Crystal & Case & Method & Remark & ¹⁷O C_Q [MHz] \\
\hline
non-crystalline Ga2O3 & O atom (bonded to 3 Ga; 2.53 Å from the defect) at interstitial H (charge -1; as H on metal; nearest metals Ga at 1.6 Å, Ga at 1.8 Å, Ga at 2.8 Å, Ga at 2.9 Å and Ga at 3.0 Å) & HSE06 on r2SCAN geometries & such values missed their lab check; a learned potential made the glass; usually not the lowest form at this charge & 5.57 \\